{"formula": "monoclinic RbCrGeS3", "sg": "P2_1/m, monoclinic", "xc": "DFT (r2SCAN)", "electron effective mass [m_0]": 1.10}
{"formula": "rhombohedral CaBi2O3(TeO3)", "sg": "R3, rhombohedral", "xc": "DFT (r2SCAN)", "electron effective mass [m_0]": 1.00}